{"compound": "a-Al2O3 with an OH site density of 7.2 sites/nm²", "system": "reaction AlMe3 → AlMe2* + Me* (AlMe3 = trimethylaluminium) at a full inhibitor layer of (dimethylamino)trimethylsilane (bound by SiMe3(NMe2) + H* → SiC3H9* + C2H7N; 2.7 per nm²), less one molecule per cell,, 1.11 nm² of surface per supercell", "method": "ωB97M-V//r²SCAN+rVV10", "remark": "not checked against measurements; from a constrained structure, not a true saddle; one patch of a glass that a learned potential made; the slab has a lower form", "transition-state level, with the zero of energy at the separated reactants [eV]": 0.14, "ΔE‡ (from the adsorbed state) [eV]": 1.96, "change in transition-state energy due to the inhibitor (inhibited − uninhibited, most favorable site on each) [eV]": 1.43}